DFT results

* trigonal Cr1 La1 O6 Se1 [P-31c]: r2SCAN+SOC orbital moment of Cr with magnetisation in the [−0.09 −0.15 1] direction -0.024 Bohr magnetons, orbital moment of Cr with magnetisation in the [1 −0.01 0] direction -0.023 Bohr magnetons